crystal  space group  case  functional  remark  surface energy [J m⁻²]
Ir3AsSe7  #146  (3-2-12) face  r²SCAN+rVV10  may be polar  1.3
indium sulfide In3S4  #166  (0001) face  r²SCAN+rVV10  -  0.1
Cu4ScAl3(SO4)8  #12  (20-1) face  r²SCAN  may be polar  0.7
titanium molybdenum boride TiMoB2  #38  (013) face  r²SCAN+rVV10  -  3.9
SrMg5Al2  Immm  (110) surface  r²SCAN  -  0.8
mercury indium bromide Hg2InBr  #63  (100) face  r²SCAN+rVV10  -  0.3
Nb-Ru-Zn compound Nb6RuZn  #123  (312) face  r²SCAN  -  2.3
Y-Mn-Co compound Y2Mn5Co12  #166  (01-11) face  r²SCAN  -  1.9